Calculated properties

β-Si$_3$N$_4$(0001) surface with 6.0 NH$_2$ and 6.0 NH groups per nm², N atom (in C9H17N2Zr; bonded to 2 C and Zr; accepting an H bond from N; one of 2 alike) of the adsorbed product of the step N-H* + ZrCp(NMe2)3 → N-Zr(C5H5)(NMe2)2* + HNMe2, coverage 0.67 per nm² by r2SCAN ΔSCF on r2SCAN+rVV10 geometries (remark: not checked against measurements; the product may have lower forms) -> N 1s core-level shift (CLS) referenced to N with 2 C and one Zr as bonded neighbors in an isolated ZrCp(NMe2)3 molecule -1.06 eV, initial-state part of the N 1s shift (relative to N bonded to 2 C and Zr in gaseous ZrCp(NMe2)3) -0.28 eV, final-state (screening) part of the N 1s shift (relative to N bonded to 2 C and Zr in gaseous ZrCp(NMe2)3) -0.78 eV
monoclinic HfO$_2$, $\mathrm{N_{i}}$-$\mathrm{N_{i}}$ complex, charge 0, atom: N with 1 N at 1.14 Å and 3 Hf at 2.26 to 2.88 Å, part of the defect by PBEsol ΔSCF on r2SCAN geometries (remark: such values missed their lab check) -> N 1s XPS chemical shift vs. N on the O site (q = -1) 5.01 eV
hydroxylated α-Al$_2$O$_3$(0001) surface with 15.3 bridging OH groups per nm², N atom (in C4H12N2Zr; bonded to 2 C and Zr; accepting an H bond from O; one of 2 alike) of the adsorbed product of the step O-H* + O-Zr(NMe2)3* → (O)2Zr(NMe2)2* + HNMe2 (earlier: Zr(NMe2)4 binds at O-H and loses NMe2 as HNMe2), coverage 0.73 per nm² by HSE06 ΔSCF on r2SCAN+rVV10 geometries (remark: not checked against measurements; the product may have lower forms) -> N 1s BE shift vs. N bonded to 2 C and Zr in TDMAZ vapor -1.25 eV
Ir(111), with a quarter layer of O in fcc hollows (2×2), N atom (in C6H19N3Si; bonded to 2 C and Si) of reacted SiH(NMe2)3 (rearranged), coverage 0.98 per nm² by PBEsol ΔSCF on r2SCAN+rVV10 geometries (remark: not checked against measurements; other products may be lower; the hole is probably overscreened in this small cell) -> N 1s XPS chemical shift vs. gas-phase SiH[N(CH3)2]3 (N bonded to 2 C and Si) after adding the surface's pre-adsorption work function 1.36 eV
Si(100)-(2×1), with one H on each dimer atom, N atom (in C6H18N3Ti; bonded to 2 C and Ti; one of 3 alike) of the adsorbed product of the step Si-H* + Ti(NMe2)4 → Si-Ti(NMe2)3* + HNMe2, coverage 0.85 per nm² by HSE06 ΔSCF on r2SCAN+rVV10 geometries (remark: not checked against measurements; the product may have lower forms) -> ΔE$_B$(N 1s) relative to N bound to 2 C and Ti in TDMAT vapor 0.07 eV
α-cristobalite SiO2(101) with 4.9 single silanols per nm², N atom (in C6H20HfLaN3O2; bonded to 2 C and Hf; one of 2 alike) of the adsorbed product of the step La-O-H* + Hf(NMe2)4 → La-O-Hf(NMe2)3* + HNMe2 (earlier: LaCp3 binds at O-H and loses Cp as CpH, then H2O replaces the grafted group's Cp with OH, releasing CpH (twice)), coverage 0.61 per nm² by PBEsol ΔSCF on r2SCAN+rVV10 geometries (remark: not checked against measurements; the product may have lower forms; less sure, as electrons probably drifted into a level that the hole pulls down) -> core-level shift (CLS) of N 1s referenced to the N atom with 2 C and one Hf as nearest neighbors in an isolated Hf(NMe2)4 molecule 0.20 eV
wurtzite GaN, $\mathrm{Ge_{Ga}}$-$\mathrm{V_{Ga}}$ complex, charge -2, atom: N with 3 Ga at 1.84 to 1.85 Å, 2.1 Å from the defect by r2SCAN ΔSCF (remark: such values missed their lab check) -> N 1s core-level shift relative to the perfect crystal -2.16 eV, initial-state N 1s binding-energy shift with respect to the pristine crystal -2.21 eV, ΔE$_B$(N 1s) due to final-state effects (vs. the pristine host) 0.05 eV
wurtzite AlN in P63mc, C on N's site next to a vacancy of N, charge 0, atom: N with 4 Al at 1.88 to 1.91 Å, 3.1 Å from the defect by r2SCAN ΔSCF (remark: such values missed their lab check) -> N 1s core-level shift relative to the perfect crystal 0.12 eV, initial-state N 1s binding-energy shift with respect to the pristine crystal 0.23 eV, ΔE$_B$(N 1s) due to final-state effects (vs. the pristine host) -0.11 eV
GaN/Si$_3$N$_4$ heterostructure formed on the polar surfaces of GaN, N atom (bonded to 2 Si at 1.74 to 1.76 Å and 1 Ga at 1.90 Å; 3.0 Å from the defect's centre; 1.1 Å into the amorphous Si3N4 from the interface at the Ga face (0001) of GaN) at an N vacancy (charge +1; 1.4 Å into the GaN from the interface at the Ga face (0001) of GaN) in a stack by r2SCAN ΔSCF on HSE06 geometries (remark: atoms' shifts narrowly missed their lab check; one small model of the interface; includes this model's interface dipole) -> N 1s binding energy minus its average over interior sites of the GaN without the defect 0.28 eV
Ru(0001), with a quarter layer of O in hcp hollows (2×2), N atom (bonded to 2 H, and to 2 Ru of the surface) of intact adsorbed NH2, coverage 0.99 per nm² by PBEsol ΔSCF on r2SCAN+rVV10 geometries (remark: not checked against measurements) -> ΔE$_B$(N 1s) relative to N bound to 3 H in NH$_3$(g), with the adsorbate-free work function φ added to the Fermi-referenced E$_B$ -2.14 eV
H-covered Ge(100)-p(2×1) with all dimers doubly occupied (one H per dimer Ge), N atom (in C9H24HfN3; bonded to 2 C and Hf; one of 3 alike) of the adsorbed product of the step Ge-H* + Hf(NEtMe)4 → Ge-Hf(NEtMe)3* + HNEtMe, coverage 0.78 per nm² by PBEsol ΔSCF on r2SCAN+rVV10 geometries (remark: not checked against measurements; the product may have lower forms) -> N 1s binding energy shift vs. N bound to 2 C and Hf in gaseous TEMAH -0.17 eV
clean TiN(100) surface, N atom (in C4H12NSi; bonded to 2 C and Si, and to Ti of the surface) of the adsorbed product of the step SiMe2(NMe2)2 → SiMe2(NMe2)* + NMe2*, coverage 0.86 per nm² by RPBE ΔSCF on r2SCAN+rVV10 geometries (remark: not checked against measurements; the product may have lower forms; the hole is probably overscreened in this small cell) -> ΔBE(N 1s) vs. N bonded to 2 C and Si in Me2Si(NMe2)2(g) after adding Φ of the adsorbate-free surface -1.54 eV
Si2N2O in Cmc21, B on Si's site next to a vacancy of N, charge 0, atom: N with 1 B at 1.46 Å and 2 Si at 1.74 Å, 1.5 Å from the defect by PBEsol ΔSCF on r2SCAN geometries (remark: such values missed their lab check) -> N 1s core-level shift relative to the perfect crystal 0.25 eV
Si3N4 on the polar faces of Al0.25Ga0.75N, N atom (bonded to 4 Ga at 1.94 to 1.96 Å; 5.9 Å into the Al0.25Ga0.75N from the interface at the N face (000-1) of Al0.25Ga0.75N) in a stack by r2SCAN ΔSCF on HSE06 geometries (remark: atoms' shifts narrowly missed their lab check; one small model of the interface) -> core-level shift (CLS) of N 1s from its mean binding energy at interior sites of the Al$_{0.25}$Ga$_{0.75}$N 0.09 eV
OH-terminated 4H-SiC(0001) (one OH per surface Si atom), N atom (in C8H26N4Zr; bonded to H, 2 C and Zr; donating an H bond to O; one of 2 alike) of reacted Zr(NMe2)4 (turned into C8H26N4Zr (with H2 from the slab, on O)), coverage 1.02 per nm² by r2SCAN ΔSCF on r2SCAN+rVV10 geometries (remark: not checked against measurements; an idealized termination; other products may be lower) -> N 1s BE shift vs. N bonded to 2 C and Zr in TDMAZ vapor 0.98 eV, N 1s initial-state CLS (vs. N bonded to 2 C and Zr in gas-phase TDMAZr) 1.55 eV, final-state (screening) part of the N 1s shift (relative to N bonded to 2 C and Zr in gaseous Zr(NMe2)4) -0.57 eV
orthorhombic Hf0.5Zr0.5O2 between TiN(111) electrodes with 5.6 more O per nm², N atom (bonded to 1 Al at 2.04 Å and 5 Ti at 2.07 to 2.23 Å; bonded to the added Al; 1.0 Å into the electrode from the electrode's outer plane that the polarization points towards) at Al on Ti's site (in the electrode's outer plane that the polarization points towards) in a stack by PBEsol ΔSCF on r2SCAN geometries (remark: atoms' shifts narrowly missed their lab check; one small model of the interface; the oxide has a head-to-head domain wall) -> E$_B$(N 1s, with defect) − E$_B$(N 1s, same atom without defect) -0.25 eV, N 1s core-level shift in the initial-state approximation, with respect to the same atom in the absence of the defect -0.31 eV, final-state relaxation contribution to the N 1s BE shift vs. the same atom with no defect 0.06 eV